1. electron-impact ion-pair formation from gas-phase ZrF₄(AsH₃) giving ZrF₃(AsH₃)⁺ and F⁻: r2SCAN-D4//ωB97X-D3(BJ) (remark: not checked against measurements) thermochemical threshold energy at 0 K 9.66 eV
2. gas-phase dissociative ionization e⁻ + Hf(OiPr) → Hf + OiPr⁺ (rearranged) + 2 e⁻: B2GP-PLYP-D3(BJ)//ωB97X-D3(BJ) (remark: not checked against measurements; an atom's spin-orbit lowering may be too small) thermochemical threshold energy at 0 K 11.02 eV
3. gas-phase negative ion formation via e⁻ + SiBrI₃ → SiI₃ + Br⁻: r2SCAN-D4//ωB97X-D3(BJ) (remark: not checked against measurements) thermochemical threshold energy at 0 K 0.13 eV
4. gas-phase dissociative ionization e⁻ + BH(NEt2) → BH + NEt2⁺ (rearranged) + 2 e⁻: CCSD(T)//ωB97X-D3(BJ) (remark: not checked against measurements) thermochemical threshold energy at 0 K 9.61 eV
5. the gas-phase dissociative ionization e⁻ + ZnEt(OH) → ZnEt + OH⁺ + 2 e⁻: PBE0-D3(BJ)//ωB97X-D3(BJ) (remark: not checked against measurements) thermochemical threshold energy at 0 K 17.11 eV
6. the gas-phase ion-pair formation e⁻ + MoCl(CO)4 → MoCl(CO)3⁻ + CO⁺ + e⁻: r2SCAN-D4//ωB97X-D3(BJ) (remark: not checked against measurements) thermochemical threshold energy at 0 K 11.49 eV
7. the gas-phase dissociative electron attachment e⁻ + Ru(OAc)3 → Ru(OAc)2 + OAc⁻: r2SCAN-D4//ωB97X-D3(BJ) (remark: not checked against measurements) thermochemical threshold energy at 0 K 0.42 eV
8. the gas-phase dissociative ionization e⁻ + PtBr(CO)2 → Pt(CO)2 + Br⁺ + 2 e⁻: ωB97M-V//ωB97X-D3(BJ) (remark: not checked against measurements) thermochemical threshold energy at 0 K 13.32 eV
9. InH₂(AsH₃) + H⁺ + 2e⁻ channel in the electron ionization of gas-phase InH₃(AsH₃): r2SCAN-D4//ωB97X-D3(BJ) (remark: not checked against measurements) thermochemical threshold energy at 0 K 16.57 eV
10. the gas-phase dissociative ionization e⁻ + Rh(CO)(PH3) → Rh(PH3)⁺ + CO + 2 e⁻: B2GP-PLYP-D3(BJ)//ωB97X-D3(BJ) (remark: not checked against measurements) thermochemical threshold energy at 0 K 8.83 eV
11. gas-phase dissociative ionization e⁻ + Hf(OiPr)4 → Hf(OiPr)3 + OiPr⁺ (rearranged) + 2 e⁻: PBE0-D3(BJ)//ωB97X-D3(BJ) (remark: not checked against measurements) thermochemical threshold energy at 0 K 10.66 eV
12. gas-phase ion-pair formation e⁻ + FeCpEt(CO) → FeEt(CO)⁺ (rearranged) + Cp⁻ + e⁻: ωB97M-V//ωB97X-D3(BJ) (remark: not checked against measurements; a ground state's spin is unsure; spin-contaminated) thermochemical threshold energy at 0 K 8.32 eV
13. gas-phase dissociative electron attachment e⁻ + Te(iPr) → Te⁻ + iPr: CCSD(T)//ωB97X-D3(BJ) (remark: not checked against measurements; a structure keeps a stray imaginary mode) thermochemical threshold energy at 0 K 0.18 eV
14. gas-phase dissociative ionization e⁻ + BH(OtBu) → B(OtBu)⁺ (as loosely held pieces) + H + 2 e⁻: PBE0-D3(BJ)//ωB97X-D3(BJ) (remark: not checked against measurements) thermochemical threshold energy at 0 K 10.49 eV
15. gas-phase ion-pair formation e⁻ + YCl2(NHMe) → YCl2⁻ + NHMe⁺ (rearranged) + e⁻: CCSD(T)//ωB97X-D3(BJ) (remark: not checked against measurements) thermochemical threshold energy at 0 K 8.38 eV
16. the gas-phase ion-pair formation e⁻ + TaEtCl2 → TaCl2⁻ + C2H5⁺ + e⁻: CCSD(T)//ωB97X-D3(BJ) (remark: not checked against measurements; a ground state's spin is unsure) thermochemical threshold energy at 0 K 9.29 eV
17. gas-phase ion-pair formation e⁻ + GaH(OMe) → GaH⁺ + OCH3⁻ + e⁻: B2GP-PLYP-D3(BJ)//ωB97X-D3(BJ) (remark: not checked against measurements) thermochemical threshold energy at 0 K 9.27 eV
18. gas-phase ion-pair formation e⁻ + InEt(hmds) → In(hmds)⁻ + C2H5⁺ + e⁻, hmds: bis(trimethylsilyl)amido: PBE0-D3(BJ)//ωB97X-D3(BJ) (remark: not checked against measurements) thermochemical threshold energy at 0 K 8.29 eV
19. dissociative electron attachment to gas-phase TiF(OH) forming OH⁻ and TiF: r2SCAN-D4//ωB97X-D3(BJ) (remark: not checked against measurements) thermochemical threshold energy at 0 K 3.56 eV
20. the gas-phase dissociative ionization e⁻ + Hf(NH2)2 → Hf(NH2)⁺ + NH2 + 2 e⁻: ωB97M-V//ωB97X-D3(BJ) (remark: not checked against measurements; the spin-orbit correction may lower a closed shell slightly too much; spin-contaminated) thermochemical threshold energy at 0 K 10.67 eV
21. gas-phase dissociative ionization e⁻ + Mo(acac) → Mo⁺ + acac + 2 e⁻, acac: acetylacetonato: r2SCAN-D4//ωB97X-D3(BJ) (remark: not checked against measurements; a ground state's spin is unsure) thermochemical threshold energy at 0 K 10.53 eV
22. reaction AsS(g) + e⁻ → As⁺(g) + S⁻(g) + e⁻: ωB97M-V//ωB97X-D3(BJ) (remark: not checked against measurements; an atom's spin-orbit lowering may be too small) thermochemical threshold energy at 0 K 11.46 eV
23. gas-phase dissociative ionization e⁻ + Al(OMe)3 → Al(OMe)2⁺ + OCH3 + 2 e⁻: ωB97M-V//ωB97X-D3(BJ) (remark: not checked against measurements) thermochemical threshold energy at 0 K 11.64 eV
24. gas-phase ion-pair formation e⁻ + RhMeCl2 → RhMeCl⁺ + Cl⁻ + e⁻: CCSD(T)//ωB97X-D3(BJ) (remark: not checked against measurements; a ground state's spin is unsure) thermochemical threshold energy at 0 K 8.21 eV